DFT results

Sc3In2YN6 (scandium indium yttrium nitride) (P-3m1); r2SCAN+rVV10; hole effective mass mh* harmonically averaged over directions: 0.433 mₑ
gallium antimonate (F-43m); r²SCAN (remark: doubtful); hole effective mass mh* harmonically averaged over directions: 2.577 mₑ